{"formula": "tetragonal SmCr2Si2", "sg": "I4/mmm, #139", "xc": "r2SCAN meta-GGA", "largest local spin moment inside an atomic sphere, neglecting 4f moments [Bohr magnetons]": 2.98}
{"formula": "La3Sb2As", "sg": "Immm", "xc": "r2SCAN+rVV10", "ε_1 at 633 nm": 8.5, "imaginary part of the dielectric constant at a wavelength of 633 nm": 8.9}
{"formula": "tetragonal Cs2RaAm2O7", "sg": "I4/mmm, #139", "xc": "r2SCAN meta-GGA", "Am-projected spin moment magnitude from a calculation with spin-orbit coupling [Bohr magnetons]": 3.60}
{"formula": "monoclinic indium sulfide", "sg": "C2/m, #12", "xc": "r2SCAN meta-GGA", "46 component of the elastic stiffness tensor in Voigt notation [GPa]": -0.3}